When Y–O bond cleavage in Y(OH)2(H2O)-OY(OH)2(H2O) (a cluster model of Y2O3) by HF in aqueous solution (pathway with the entering group first bound to the metal, at 1 M etchant with 3 more explicit waters) is calculated with r²SCAN-D4/SMD//B3LYP-D4 (remark: this method missed its lab check; the change with temperature is unreliable; the metal has fewer neighbors than in many solids, so may react far more easily than its film; the metal may hold too few waters; ωB97M-V's barriers on metals are below measured ones; forms with a further bridge, which can be much lower, were left out), the log10 of the Eyring rate constant per bond (s⁻¹) at 80 °C and 1 M etchant is 8.1. We ran PBE0-D3(BJ)/SMD//B3LYP-D4 on the aqueous cleavage of the Nb-O bond of NbO(OH)2-ONbO(OH)2 (a cluster model of Nb2O5) by HCl (3 further explicit waters, etchant at 1 mol/L, its parts already together, a path on which the metal first binds the new group) (remark: this method missed its lab check; the change with temperature is unreliable; the metal has fewer neighbors than in many solids, so may react far more easily than its film; the metal may hold too few waters; ωB97M-V's barriers on metals are below measured ones; forms with a further bridge, which can be much lower, were left out) and found that its log10 k (Eyring, per bond, k in s⁻¹, 80 °C, 1 M preassociated etchant) is 6.2. When the wet-etch step in which aqueous Cl⁻ breaks the Ga-O bond of the Ga2O3 cluster model Ga(OH)2(H2O)-OGa(OH)2(H2O) (pathway with the entering group first bound to the metal, at 1 M etchant with 3 more explicit waters) is calculated with ωB97M-V/C-PCM//B3LYP-D4 (remark: this method missed its lab check; the change with temperature is unreliable; the metal has fewer neighbors than in many solids, so may react far more easily than its film; the metal may hold too few waters; ωB97M-V's barriers on metals are below measured ones; forms with a further bridge, which can be much lower, were left out), the log10 of the Eyring rate constant per bond (s⁻¹) at 80 °C and 1 M etchant is 9.9. We ran r²SCAN-D4/SMD//B3LYP-D4 on the splitting of the Si–Cl bond in SiH2(SiH3)–Cl (a cluster mimicking Si after halogen-based etching) by molecular water under aqueous conditions (associative mechanism, in pure water, 3 extra water molecules treated explicitly) (remark: this method missed its lab check; the change with temperature is unreliable; rough, as its top isn't a saddle) and found that its base-10 logarithm of the per-bond Eyring rate (s⁻¹) in neat water at 80 °C is 8.4 and its base-10 logarithm of the per-bond Eyring rate (s⁻¹) in neat water at 160 °C is 8.0. We ran r²SCAN-D4/SMD//B3LYP-D4 on HF-assisted hydrolysis of the Si–N bond in the silicon nitride cluster model Si(NHSiH3)3-NH2 in aqueous solution (associative pathway, 3 additional explicit waters, etchant concentration 1 mol/L) (remark: this method missed its lab check; the change with temperature is unreliable; ωB97M-V's Si-N barriers are far below those from measured etch rates) and found that its log10 of the Eyring rate constant per bond (s⁻¹) at 80 °C and 1 M etchant is 0.6. We ran r²SCAN-D4/SMD//B3LYP-D4 on the aqueous cleavage of the Si-Ge bond of SiH3-GeH3 (a cluster model of SiGe) by HF (3 further explicit waters, etchant at 1 mol/L, associative path) (remark: this method missed its lab check; the change with temperature is unreliable; ωB97M-V's barriers for Ge and SiGe are far above those from measured etch rates) and found that its log10 of the Eyring rate constant per bond (s⁻¹) at 80 °C and 1 M etchant is -0.4. We ran ωB97M-V/C-PCM//B3LYP-D4 on the aqueous cleavage of the Hf-O bond of Hf(OH)2F-OHf(OH)3 (a cluster model of HfO2) by H3PO4 (3 further explicit waters, etchant at 1 mol/L, a path on which the metal first binds the new group) (remark: this method missed its lab check; the change with temperature is unreliable; the metal has fewer neighbors than in many solids, so may react far more easily than its film; the metal may hold too few waters; ωB97M-V's barriers on metals are below measured ones; forms with a further bridge, which can be much lower, were left out) and found that its log10 of the Eyring rate constant per bond (s⁻¹) at 80 °C and 1 M etchant is -0.3 and its log10 of the Eyring rate constant per bond (s⁻¹) at 160 °C and 1 M etchant is 2.3. When the aqueous oxidation of the Si-Si bond of SiH2(OH)-Si(SiH3)2GeH3 (a cluster model of SiGe) by peracetic acid (3 additional explicit water molecules, 1 M etchant, stepwise oxidation) is calculated with r²SCAN-D4/SMD//B3LYP-D4 (remark: this method missed its lab check; the change with temperature is unreliable), the log10 of the Eyring rate constant per bond (s⁻¹) at 80 °C and 1 M etchant is 0.4. We ran ωB97M-V/C-PCM//B3LYP-D4 on attack by H2O2, with retention of its O–O bond, that ruptures the Ti–O bond of a Ti(OH)3-OTi(OH)3 cluster representing TiO2 in aqueous medium (pathway with the entering group first bound to the metal, at 1 M etchant with 3 more explicit waters) (remark: this method missed its lab check; the change with temperature is unreliable; the metal has fewer neighbors than in many solids, so may react far more easily than its film; the metal may hold too few waters; ωB97M-V's barriers on metals are below measured ones; forms with a further bridge, which can be much lower, were left out) and found that its log10 of the Eyring rate constant per bond (s⁻¹) at 80 °C and 1 M etchant is 2.9. We ran PBE0-D3(BJ)/SMD//B3LYP-D4 on acid hydrolysis of the Ga–N bond in the GaN cluster model Ga(OH)2(H2O)-NH2 by aqueous H3O⁺ (3 additional explicit water molecules, 1 M etchant, hydrolysis) (remark: this method missed its lab check; the change with temperature is unreliable; the metal has fewer neighbors than in many solids, so may react far more easily than its film; the metal may hold too few waters; ωB97M-V's barriers on metals are below measured ones) and found that its log10 of the Eyring rate constant per bond (s⁻¹) at 80 °C and 1 M etchant is 5.5 and its log10 of the Eyring rate constant per bond (s⁻¹) at 160 °C and 1 M etchant is 5.0. When the aqueous oxidation of the Ge-Ge bond of GeH(GeH3)(SiH3)-GeH3 (a cluster model of SiGe) by peracetic acid (one-step oxidation pathway at c_etchant = 1 M, model with 3 additional explicit H₂O) is calculated with LC-ωPBE-D3(BJ)/SMD//B3LYP-D4 (remark: this method missed its lab check; the change with temperature is unreliable; B3LYP-D4 and ωB97M-V disagree, so the saddle may be misplaced; ωB97M-V's barriers for Ge and SiGe are far above those from measured etch rates), the log10 of the Eyring rate constant per bond (s⁻¹) at 80 °C and 1 M etchant is -15.5. We ran LC-ωPBE-D3(BJ)/SMD//B3LYP-D4 on the aqueous cleavage of the Si-C bond of Si(OH)3-CH2OH (a cluster model of a low-k film, as made or after a plasma) by HF2⁻ (associative pathway, 3 additional explicit waters, etchant concentration 1 mol/L) (remark: this method missed its lab check; the change with temperature is unreliable; B3LYP-D4 and ωB97M-V disagree, so the saddle may be misplaced) and found that its log10 of the Eyring rate constant per bond (s⁻¹) at 80 °C and 1 M etchant is -10.1. When the aqueous cleavage of the Si-C bond of Si(OH)3-CH2OH (a cluster model of a low-k film, as made or after a plasma) by OH⁻ (associative pathway, 3 additional explicit waters, etchant concentration 1 mol/L) is calculated with LC-ωPBE-D3(BJ)/SMD//B3LYP-D4 (remark: this method missed its lab check; the change with temperature is unreliable), the log10 of the Eyring rate constant per bond (s⁻¹) at 80 °C and 1 M etchant is -6.7. When the hydrolytic cleavage of the Si-Si bond of Si(OH)3-SiH3 in liquid water (cluster model for Si) (associative mechanism, in pure water, 3 extra water molecules treated explicitly) is calculated with ωB97M-V/C-PCM//B3LYP-D4 (remark: this method missed its lab check; the change with temperature is unreliable), the base-10 logarithm of the per-bond Eyring rate (s⁻¹) in neat water at 80 °C is -3.9 and the base-10 logarithm of the per-bond Eyring rate (s⁻¹) in neat water at 160 °C is -2.5. When the aqueous oxidation of the Si-H bond of Si-H at a corner of a ten-atom cage cut from silicon and capped with H, as on a (111) face (a cluster model of silicon) by H2O2 (3 further explicit waters, etchant at 1 mol/L, multistep oxidation) is calculated with LC-ωPBE-D3(BJ)/SMD//B3LYP-D4 (remark: this method missed its lab check; the change with temperature is unreliable), the log10 of the Eyring rate constant per bond (s⁻¹) at 80 °C and 1 M etchant is -13.5. We ran PBE0-D3(BJ)/SMD//B3LYP-D4 on Si nitride Si-N bond cleavage by NH2O⁻ (Si(NH2)3-NH2 cluster, aqueous phase) (associative pathway, 3 additional explicit waters, etchant concentration 1 mol/L) (remark: this method missed its lab check; the change with temperature is unreliable; ωB97M-V's Si-N barriers are far below those from measured etch rates) and found that its log10 of the Eyring rate constant per bond (s⁻¹) at 80 °C and 1 M etchant is 3.0. We ran PBE0-D3(BJ)/SMD//B3LYP-D4 on the reaction of the HF2⁻ anion with Si(GeH3)2(OH)–GeH3 (model compound for SiGe) that cleaves the Si–Ge linkage in water (associative pathway, 3 additional explicit waters, etchant concentration 1 mol/L) (remark: this method missed its lab check; the change with temperature is unreliable; ωB97M-V's barriers for Ge and SiGe are far above those from measured etch rates) and found that its log10 of the Eyring rate constant per bond (s⁻¹) at 80 °C and 1 M etchant is 1.4. We ran PBE0-D3(BJ)/SMD//B3LYP-D4 on attack by H2O2, with retention of its O–O bond, that ruptures the Ge–O bond of a Ge(OH)3-OGe(OH)3 cluster representing GeO2 in aqueous medium (associative pathway, 3 additional explicit waters, etchant concentration 1 mol/L) (remark: this method missed its lab check; the change with temperature is unreliable) and found that its log10 of the Eyring rate constant per bond (s⁻¹) at 80 °C and 1 M etchant is 3.9. We ran r²SCAN-D4/SMD//B3LYP-D4 on the aqueous cleavage of the Si-H bond of Si(OH)-H on an edge of a ten-atom cage cut from silicon and capped with H, as on a (100) face (a cluster model of silicon) by OH⁻ (associative pathway, 3 additional explicit waters, etchant concentration 1 mol/L) (remark: this method missed its lab check; the change with temperature is unreliable) and found that its log10 of the Eyring rate constant per bond (s⁻¹) at 80 °C and 1 M etchant is 2.3. We ran r²SCAN-D4/SMD//B3LYP-D4 on the aqueous cleavage of the Sb-O bond of Sb(OH)2-OSb(OH)2 (a cluster model of the native oxide of a III-V compound of Sb) by H2O2 (keeping its O-O bond) (3 further explicit waters, etchant at 1 mol/L, associative path) (remark: this method missed its lab check; the change with temperature is unreliable) and found that its log10 of the Eyring rate constant per bond (s⁻¹) at 80 °C and 1 M etchant is 3.7. When the aqueous reaction of [BF3-F]⁻ with H3O⁺ that splits the B-F bond by acid hydrolysis (adduct-free direct pathway, 1 M etchant, 3 added explicit waters) is calculated with r²SCAN-D4/SMD//B3LYP-D4 (remark: this method missed its lab check; the change with temperature is unreliable), the log10 of the Eyring rate constant per bond (s⁻¹) at 80 °C and 1 M etchant is -5.4 and the log10 of the Eyring rate constant per bond (s⁻¹) at 160 °C and 1 M etchant is -3.3. We ran ωB97M-V/C-PCM//B3LYP-D4 on the Ti(OH)3-NH2 + HF reaction in water (Ti–N cleavage, cluster model of an oxidized Ti nitride surface) (pathway with the entering group first bound to the metal, at 1 M etchant with 3 more explicit waters) (remark: this method missed its lab check; the change with temperature is unreliable; the metal has fewer neighbors than in many solids, so may react far more easily than its film; the metal may hold too few waters; ωB97M-V's barriers on metals are below measured ones) and found that its log10 of the Eyring rate constant per bond (s⁻¹) at 80 °C and 1 M etchant is 8.6. We ran PBE0-D3(BJ)/SMD//B3LYP-D4 on the cleavage of the Si–H bond in the silicon cluster model Si(SiH3)3–H by HF in aqueous solution (adduct-free direct pathway, 1 M etchant, 3 added explicit waters) (remark: this method missed its lab check; the change with temperature is unreliable) and found that its log10 of the Eyring rate constant per bond (s⁻¹) at 80 °C and 1 M etchant is -4.3. When the aqueous cleavage of the B-O bond of [B(OH)2F-OSiH3]⁻ (a cluster model of borosilicate glass) by H3PO4 (3 further explicit waters, etchant at 1 mol/L, dissociative path) is calculated with ωB97M-V/C-PCM//B3LYP-D4 (remark: this method missed its lab check; the change with temperature is unreliable), the log10 of the Eyring rate constant per bond (s⁻¹) at 80 °C and 1 M etchant is 7.4 and the log10 of the Eyring rate constant per bond (s⁻¹) at 160 °C and 1 M etchant is 6.6. When the aqueous Si(OH)3-CH2SiH3 + HF reaction (Si-C cleavage, SiC or SiCO cluster model) (no further explicit waters, etchant at 1 mol/L, associative path) is calculated with PBE0-D3(BJ)/SMD//B3LYP-D4 (remark: this method missed its lab check; the change with temperature is unreliable), the log10 of the Eyring rate constant per bond (s⁻¹) at 80 °C and 1 M etchant is -10.6. We ran LC-ωPBE-D3(BJ)/SMD//B3LYP-D4 on the aqueous cleavage of the Si-O bond of Si((CH2)3NH2)(OH)2-OSiH3 (a cluster model of a low-k film or a silane's monolayer) by HF with H3O⁺ (associative mechanism, 3 additional explicit waters, preformed etchant complex at 1 mol/L) (remark: this method missed its lab check; the change with temperature is unreliable) and found that its log10 k (Eyring, per bond, k in s⁻¹, 80 °C, 1 M preassociated etchant) is 5.9. When the aqueous cleavage of the Si-N bond of Si(NHSiH3)2F-NHSiH3 (a cluster model of silicon nitride) by water (helped by HF) (3 further explicit waters, etchant at 1 mol/L, associative path) is calculated with ωB97M-V/C-PCM//B3LYP-D4 (remark: this method missed its lab check; the change with temperature is unreliable; ωB97M-V's Si-N barriers are far below those from measured etch rates), the log10 of the Eyring rate constant per bond (s⁻¹) at 80 °C and 1 M etchant is 0.9. When the aqueous cleavage of the Ge-H bond of Ge(GeH3)2F-H (a cluster model of germanium) by HF (3 further explicit waters, etchant at 1 mol/L, associative path) is calculated with ωB97M-V/C-PCM//B3LYP-D4 (remark: this method missed its lab check; the change with temperature is unreliable; ωB97M-V's barriers for Ge and SiGe are far above those from measured etch rates), the log10 of the Eyring rate constant per bond (s⁻¹) at 80 °C and 1 M etchant is -7.8. When the aqueous cleavage of the P-F bond of [PH(O)2-F]⁻ by acid hydrolysis with H3O⁺ (3 further explicit waters, etchant at 1 mol/L, associative path) is calculated with PBE0-D3(BJ)/SMD//B3LYP-D4 (remark: this method missed its lab check; the change with temperature is unreliable; probably too high, as the hydronium must stay beside the bond), the log10 of the Eyring rate constant per bond (s⁻¹) at 80 °C and 1 M etchant is -1.2 and the log10 of the Eyring rate constant per bond (s⁻¹) at 160 °C and 1 M etchant is -0.4. We ran LC-ωPBE-D3(BJ)/SMD//B3LYP-D4 on the wet-etch step in which OH⁻(aq) breaks the Ge-Ge bond of GeH(GeH3)(SiH3)-GeH3 (cluster model of SiGe) (adduct-free direct pathway, 1 M etchant, 3 added explicit waters) (remark: this method missed its lab check; the change with temperature is unreliable; ωB97M-V's barriers for Ge and SiGe are far above those from measured etch rates) and found that its log10 of the Eyring rate constant per bond (s⁻¹) at 80 °C and 1 M etchant is -7.1. We ran LC-ωPBE-D3(BJ)/SMD//B3LYP-D4 on the wet-etch step in which aqueous F⁻ breaks the Si-H bond on silicon (modeled as the cluster Si(SiH3)(OH)2-H) (associative pathway, 3 additional explicit waters, etchant concentration 1 mol/L) (remark: this method missed its lab check; the change with temperature is unreliable) and found that its log10 of the Eyring rate constant per bond (s⁻¹) at 80 °C and 1 M etchant is -0.7. When the reaction of the HF2⁻ anion with SiHF2–GeH3 (model compound for SiGe) that cleaves the Si–Ge linkage in water (associative pathway, 3 additional explicit waters, etchant concentration 1 mol/L) is calculated with ωB97M-V/C-PCM//B3LYP-D4 (remark: this method missed its lab check; the change with temperature is unreliable; ωB97M-V's barriers for Ge and SiGe are far above those from measured etch rates), the log10 of the Eyring rate constant per bond (s⁻¹) at 80 °C and 1 M etchant is 5.4.